WC-type MoN (P-6m2), (11-20) surface, 5.7 Å film; rev-vdW-DF2; vacuum work function 4.42 eV [experiment: MoN (phase not stated): work function 5.33 eV (capacitor top electrode material)]
MoGe (P213, no. 198), (001) surface, thickness t = 7.5 Å; DFT (PBE); vacuum work function 4.18 eV